{"formula": "P in-diffusion at Si-terminated TaSi2(10-12)", "case": "1.0 P/nm², most stable surface site → most stable subsurface site within the top 2.15 Å", "xc": "r²SCAN+rVV10 + harmonic transition-state theory on rescaled rev-vdW-DF2 geometries and vibrations", "remark": "not checked against measurements; rough, as the saddle is mainly a motion of other atoms", "log10 of the rate constant in s⁻¹ (200 °C)": -36.8, "log10 of the rate constant in s⁻¹ (300 °C)": -28.2, "log10 of the rate constant in s⁻¹ (400 °C)": -22.1}
{"formula": "amorphous phase of La2Si2O7", "case": "reaction Si-O + HF → Si-F + H-O of one molecule with one Si-O bond, attack on Si bonded to 4 O, cleaving one typical 1.66 Å bond to O that bridges 2 Si at 118°", "xc": "transition-state theory on r²SCAN+rVV10", "remark": "not checked against measurements; a learned potential made the glass; other bonds change too; the search is unsure in glasses with a metal; the highest of 2 saddles; includes the molecule's move from another atom, where it may react more easily; rough, as the saddle's unstable mode wasn't resolved; the attacked bond doesn't fully break; no tunnelling or back reaction", "log10 of the rate constant in s⁻¹ (once the molecule is beside the bond, 400 °C)": 8.7, "log10 of the rate constant in s⁻¹ (once the molecule is beside the bond, 900 °C)": 10.5}
{"formula": "migration of atomic hydrogen out toward the stepped (211) face of rhodium", "case": "areal density 1.4 H atoms/nm², from the strongest binding site no more than 2.15 Å below the surface to the strongest one on it, ignoring tunnelling", "xc": "rev-vdW-DF2 + harmonic transition-state theory", "remark": "this method missed its lab check", "log10 of the rate constant in s⁻¹ (200 °C)": 11.4, "log10 of the rate constant in s⁻¹ (300 °C)": 11.7, "log10 of the rate constant in s⁻¹ (400 °C)": 11.9}
{"formula": "O out-diffusion at the Ru(10-11) surface", "case": "1.5 at./nm² of O, subsurface-to-surface migration between the most stable sites, starting depth up to 2.15 Å", "xc": "RPBE + harmonic transition-state theory on rescaled rev-vdW-DF2 geometries and vibrations", "remark": "the same calculation in rev-vdW-DF2 missed its lab check", "log10 of the rate constant in s⁻¹ (200 °C)": 13.0, "log10 of the rate constant in s⁻¹ (300 °C)": 13.0, "log10 of the rate constant in s⁻¹ (400 °C)": 13.1}
{"formula": "amorphous Na2Si2O5", "case": "reaction Si-O + HF → Si-F + H-O of one molecule with one Si-O bond, at one 1.67 Å bond picked as typical, with the attacked Si bonded to 4 O, and the leaving O to 2 Si at an angle of 128° to the bond", "xc": "transition-state theory on r²SCAN+rVV10", "remark": "not checked against measurements; a learned potential made the glass; other bonds change too; may be several orders of magnitude too high; the search is unsure in glasses with a metal; the highest of 2 saddles; includes the molecule's move from another atom, where it may react more easily; rough, as the saddle's unstable mode wasn't resolved; no tunnelling or back reaction", "log10 of the rate constant in s⁻¹ (once the molecule is beside the bond, 25 °C)": -15.7}
{"formula": "inward diffusion of H at the Mo(100) surface", "case": "the most weakly bound atom of an adsorbed layer of 10.1 H atoms/nm² (8 per cell), with the others left on the surface, from its most stable site on the surface to that up to 2.15 Å deep, no tunneling", "xc": "RPBE + harmonic transition-state theory on rescaled rev-vdW-DF2 geometries and vibrations", "remark": "not checked against measurements; the saddle leads to a state with another adatom moved", "log10 of the rate constant in s⁻¹ (200 °C)": 3.6, "log10 of the rate constant in s⁻¹ (300 °C)": 5.3, "log10 of the rate constant in s⁻¹ (400 °C)": 6.5}
{"formula": "inward diffusion of O at the Co/Si-terminated CoSi(100) surface", "case": "the most weakly bound atom of an adsorbed layer of 10.3 O atoms/nm² (8 per cell), with the others left on the surface, from its most stable site on the surface to that up to 2.15 Å deep", "xc": "r²SCAN+rVV10 + harmonic transition-state theory on rescaled rev-vdW-DF2 geometries and vibrations", "remark": "not checked against measurements; the slab may have a lower magnetic state; metastable, as a structure with a displaced host atom lies lower; the highest saddle may be that of a move along the surface; the saddle leads to a state with another adatom moved", "log10 of the rate constant in s⁻¹ (200 °C)": -4.2, "log10 of the rate constant in s⁻¹ (300 °C)": -1.1, "log10 of the rate constant in s⁻¹ (400 °C)": 1.0}
{"formula": "amorphous As2Se3", "case": "reaction Se-Se + H2O → Se-OH + H-Se of one molecule with one Se-Se bond, at one 2.36 Å bond picked for a low product, with the attacked Se bonded to 1 Se and 1 As, and the leaving Se to 1 Se and 1 As at an angle of 108° to the bond", "xc": "transition-state theory on r²SCAN+rVV10", "remark": "not checked against measurements; a learned potential made the glass; other bonds change too; may be several orders of magnitude too high; the highest of 2 saddles; a higher saddle may lie on the way; no tunnelling or back reaction", "log10 of the rate constant in s⁻¹ (once the molecule is beside the bond, 25 °C)": -26.2, "log10 of the rate per bond in s⁻¹ (in equilibrium with the gas at 1 bar, 25 °C)": -26.2}
{"formula": "outward diffusion of H at the Co/Si-terminated CoSi2(110) surface", "case": "the most weakly bound atom of an adsorbed layer of 9.9 H atoms/nm² (8 per cell), with the others left on the surface, from its most stable site up to 2.15 Å deep to that on the surface, no tunneling", "xc": "BEEF-vdW + harmonic transition-state theory on rescaled rev-vdW-DF2 geometries and vibrations", "remark": "not checked against measurements; rough, as the saddle is mainly a motion of other atoms; the saddle leads to a state with another adatom moved", "log10 of the rate constant in s⁻¹ (200 °C)": 11.9, "log10 of the rate constant in s⁻¹ (300 °C)": 12.2, "log10 of the rate constant in s⁻¹ (400 °C)": 12.3}